Computed values

* 6H-Ta2SrBa3O9: SevenNet-0 (machine-learned potential) energy of formation -3.05 eV/atom
* PdPtNb2 [I4/mmm]: PET-OMat-S (machine-learned potential) shear modulus (Hill average) 99.12 GPa, Young's modulus (Hill average) 255.8 GPa, elastic constant C11 271.7 GPa, elastic constant C12 195.0 GPa, elastic constant C13 133.3 GPa, elastic constant C33 363.3 GPa